Computed values

Formula & System & Theory & Remark & Shortest bond from adsorbate N to surface Mo [Å] & Longest N-H bond length within the adsorbate [Å] \\
\hline
NH3 adsorbed on a (110) molybdenum surface already carrying 1.7 acetylacetonate groups per square nanometer & 1.75 nm² cell, acac: acetylacetonate & rev-vdW-DF2 & the search may have missed a lower arrangement of the layer & 2.29 & 1.03 \\